When an O atom (bonded to 2 Ga and 1 Zn; 3.08 Å from the defect) at an O vacancy holding one H (charge -1; as H on metal; the missing O was bonded to 3 Ga; nearest metals Ga at 1.6 Å, Ga at 1.8 Å, Ga at 2.1 Å, Ga at 3.4 Å and Ga at 3.6 Å) in amorphous In-Ga-Zn-O (In:Ga:Zn = 1:3:2) is calculated with r2SCAN (remark: not checked against measurements; a learned potential made the glass; metals trap two of the electrons, and in HSE06 such forms are almost never as stable as charge +1; without the cell's charged background, about 0.2 eV higher per unit of positive charge; with the core hole its sign may differ), the O 1s BE shift (initial state only) vs. mean O BE of the defect-free film is 0.27 eV and the change in the atom's initial-state O 1s binding energy on introducing the defect is 0.00 eV.